First-principles data

Sc7C2Bi3 (space group Cmmm)
functional: DFT-r2SCAN
nearest neighbours (Sc–C): 2.25 Å
nearest neighbours (Sc–Bi): 3.15 Å

CoVP2 (space group Pmc21)
functional: DFT-r2SCAN
nearest neighbours (Co–P): 2.20 Å
nearest neighbours (V–P): 2.35 Å

SrY3Al8 (space group R3m)
functional: DFT-r2SCAN
nearest neighbours (Al–Al): 2.76 Å
nearest neighbours (Y–Al): 3.24 Å
nearest neighbours (Sr–Al): 3.29 Å

Ir2Rh4W (space group C2/m)
functional: DFT-r2SCAN
nearest neighbours (Rh–Ir): 2.66 Å
nearest neighbours (W–Rh): 2.68 Å

Cu6La2Si3 (space group P-62m)
functional: DFT-r2SCAN
nearest neighbours (Cu–Si): 2.35 Å
nearest neighbours (La–Cu): 3.08 Å

Co3NbTi4 (space group Pmmm)
functional: DFT-r2SCAN
nearest neighbours (Ti–Co): 2.56 Å
nearest neighbours (Ti–Nb): 2.63 Å

PdCuRb2F6 (space group I4/mmm)
functional: DFT-r2SCAN
nearest neighbours (Cu–F): 1.93 Å
nearest neighbours (Pd–F): 2.13 Å
nearest neighbours (Rb–F): 2.91 Å

MoTa3Ca3N8 (space group R-3m)
functional: DFT-r2SCAN
nearest neighbours (Ta–N): 2.11 Å
nearest neighbours (Mo–N): 2.14 Å
nearest neighbours (Ca–N): 2.41 Å

Ru3Hf3GeSi2 (space group P-62m)
functional: DFT-r2SCAN
nearest neighbours (Ru–Ge): 2.50 Å
nearest neighbours (Ru–Si): 2.52 Å
nearest neighbours (Hf–Si): 2.73 Å

ZnPd5 (space group P-62m)
functional: DFT-r2SCAN
nearest neighbours (Pd–Pd): 2.71 Å
nearest neighbours (Pd–Zn): 2.74 Å

IrRhCeGe2 (space group P4/nmm)
functional: DFT-r2SCAN
nearest neighbours (Ir–Ge): 2.44 Å
nearest neighbours (Rh–Ge): 2.49 Å
nearest neighbours (Ce–Ir): 3.23 Å

Al2GaCu (space group Cmcm)
functional: DFT-r2SCAN
nearest neighbours (Cu–Al): 2.51 Å
nearest neighbours (Cu–Ga): 2.54 Å